At the RPBE//r²SCAN+rVV10 level, the etch step CH3Cl(g) → CH3 (on 1 O) + Cl (on 1 Al) (CH3Cl breaking its C-Cl bond) on bare (11̄02) surface of α-Al₂O₃ (1.22 nm² surface cell) (remark: not checked against measurements) shows an adsorption energy before reaction (negative if bound) of -0.02 eV and a reaction energy (from the separated reactants to the product) of -0.35 eV.
At the DFT (r2SCAN) level, an O atom (bonded to 2 In and 1 Ga; 3.78 Å from the defect) at interstitial H (charge +1; as a hydroxyl; nearest metals Ga at 2.4 Å, In at 2.6 Å, Ga at 3.1 Å, Ga at 3.2 Å and In at 3.2 Å) in amorphous In-Ga-O with In:Ga = 1:2 (remark: not checked against measurements; a learned potential made the glass; includes a lasting rearrangement of the glass; without the cell's charged background, about 0.2 eV higher per unit of positive charge; with the core hole its sign may differ) shows an initial-state O 1s binding-energy shift (relative to its element's mean in the defect-free film) of -0.08 eV and an initial-state O 1s binding-energy shift (relative to the same atom without the defect) of 0.16 eV.
According to r²SCAN+rVV10, free-standing monolayer h-BN with a four-atom hole (one N and its three neighbours) (N = 68 atoms in the sheet's supercell) has a net spin moment of 0.00 μB, a radius of the widest straight channel through the sheet (to the nuclei) of 2.30 Å, an out-of-plane buckling of 0.00 Å and a largest displacement of an atom as the defect relaxes of 0.48 Å.
According to HISS, Al(Si)-In(Si) in c-Si (net magnetization 0 μB (q = 0), 1 μB (q = -1)) (remark: such values missed their lab check) has an emission width at 0 K (electron capture at charge 0) of 0.19 eV and an emission width at 0 K (hole capture at charge -1) of 0.16 eV.
At the RPBE//rev-vdW-DF2 level, SiH₂CH₃ on diazabutadiene-precovered (0.7 iPr-dad nm⁻²) Si-terminated CoSi₂(111) (1.49 nm² cell, iPr-dad: 1,4-diisopropyl-1,4-diazabutadiene) (remark: the same calculation in rev-vdW-DF2 missed its lab check on clean surfaces; the clean surface's cell may differ in width) shows a change in adsorption energy from the clean surface (positive if weaker) of 0.05 eV.
At the DFT (r2SCAN) level, As(Ge)-As(Ge) in argutite (GeO₂) (ground-state structure at each charge state q) (remark: the pair may not be bound; not checked against measurements) shows a relaxation volume (charge +2, Fermi level at the valence band top) of -0.4 Å³, a relaxation volume (charge +2, Fermi level at the conduction band bottom) of 16.1 Å³, a slope of the formation energy with tensile biaxial strain in the (001) plane (charge +2, Fermi level at the valence band top) of -19 meV/% and a slope of the formation energy with tensile strain under uniaxial stress along [100] (charge +2, Fermi level at the valence band top) of -5 meV/%.
At the optB86b-vdW level, H-MoSTe stacked AbA BcB on a MoSe₂ layer, its Te side down and S side up (Te-Mo-S) (registry given bottom first, anions in caps, strained to a shared lattice constant a) (remark: not checked against measurements) shows an electrostatic potential step (vacuum above minus below) of -1349.8 mV, an interlayer shear mode of rigid layers of 15.5 cm-1 and an interlayer breathing mode of rigid layers of 28.4 cm-1.
At the DFT (r2SCAN) level, interfacial Nb at coincident Cu(111)/Ru(0001) (solute at the most open Cu position (substitutional), 0.72 nm² per solute, 13:12 matched surface cells, 16.1° in-plane twist, -2.7% and -2.7% strain on Ru) (remark: not checked against measurements; an idealized interface, with no sites tried inside the Ru) shows a segregation energy from a substitutional site in bulk Cu (negative if bound) of -1.38 eV.
According to optB88-vdW//rev-vdW-DF2, the reaction Ru(cyclo[C(C(CH3)2)CHCHC(CH3)CHCH])(chd)* → Ru(chd)* + cyclo[C(C(CH3)2)CHCHC(CH3)CHCH]* on Ru(10-11) (chd: 1,3-cyclohexadiene) (remark: this method puts whole depositions too far uphill; an adsorbate's ring lies on the surface, and has nearly left its metal) has a reaction energy (each species adsorbed separately) of -0.47 eV.
According to r²SCAN on HSE06 geometries, P(Si)-Ti(Si) in β-Si₃N₄ (charge -2, spin 1/2, about C1 symmetry, nucleus: Ti with 4 N at 1.93 to 1.99 Å, part of the defect and with the most spin) (remark: transition-metal guests' couplings missed their lab check; the orbital term is left out, and may be large; in a test radical the isotropic part was over 25% off the all-electron value) has an axial ⁴⁷Ti hyperfine coupling b (A∥ = a + 2b) of -13.3 MHz.
According to HSE06-D3(BJ)//r²SCAN+rVV10, the reaction Te(C2H5)2(g) → TeC2H5* + C2H5* (dissociative adsorption; TeC2H5 goes to the In atom and C2H5 to the P atom) at two bonded surface atoms (bare In and bare P) on bare InP (110) surface (1.47 nm² supercell) (remark: not checked against measurements) has an adsorption energy before reaction (negative if bound) of -1.69 eV and a reaction energy (from the separated reactants to the product) of -2.09 eV.
At the DFT (r2SCAN) level, P trapped at a vacancy of Ti in TiSi (Pnma) (P next to 2 Si and 6 Ti, one Si atom moved from its own site to a site of Ti) shows a vibrational energy ħω of P in the fixed host (lowest of three modes) of 37 meV, a vibrational energy ħω of P in the fixed host (middle of three modes) of 37 meV and a vibrational energy ħω of P in the fixed host (highest of three modes) of 39 meV.
According to HSE06 ΔSCF on r²SCAN+rVV10 geometries, a surface Zn atom (bonded to 3 S, and to Cl of the adsorbate; 0.3 Å below the adsorbate-free surface's top heavy atom) beside intact adsorbed HfCl4 on bare zinc-blende ZnS(110) (coverage 0.82 × 10¹⁴ cm⁻²) (remark: its lab check passed, but had no case like this; its calibration, in a metal, may not carry over) has a core-level Zn 2p3/2 binding energy (from the vacuum level of the adsorbate-free surface, calibrated to one measured line) of 1027.25 eV.
At the HISS level, interstitial C next to interstitial O in 4H-SiC (P63mc) (net spin 1 μB at charge +1 and 0 μB at charge 0) (remark: from an extrapolated curve; such barriers missed their lab check, and real ones can be far lower) shows a classical capture barrier from the configuration-coordinate curves (hole capture at charge 0) of 0.83 eV.
According to LAK on r²SCAN geometries, an O atom (neighbours Ga at 1.86 Å (which has 3 O), Zn at 1.92 Å (4 O), Ga at 1.94 Å (5 O); 4.65 Å from the defect) at an O vacancy holding one H (charge 0; as H on metal; the missing O was bonded to 3 Ga; nearest metals Ga at 2.2 Å, Ga at 2.3 Å, Ga at 2.4 Å, Ga at 2.7 Å and Zn at 3.0 Å) in amorphous Ga-Zn-O with Ga:Zn = 2:1 (remark: a learned potential made the glass; this form is never the stable one in HSE06) has a net s spin on the atom (in its PAW sphere) of 0.008 electrons and a net p spin on the atom (in its PAW sphere) of 0.093 electrons.
According to r²SCAN on r²SCAN+rVV10 geometries, a C atom (in C4H11GaN2; bonded to 3 H and N; one of 3 alike) of the adsorbed product of the step O-Ga(NMe2)2* + H → O-Ga(NMe2)(NMeCH2)* + H2 (earlier: Ga(NMe2)3 monomer binds at O-H and loses NMe2 as HNMe2) on α-cristobalite SiO2(101) with 4.9 single silanols per nm² (coverage 0.61 per nm²) (remark: the product may have lower forms) has a Bader charge of C (ground state) of 0.34 e, a Bader charge of C (with the core hole, counting its charge) of -0.78 e, an adsorbate's gain of Bader electrons with the core hole (which overstates the charge transfer) of 0.12 and a range of the initial-state C 1s shifts over the like atoms (highest less lowest) of 0.20 eV.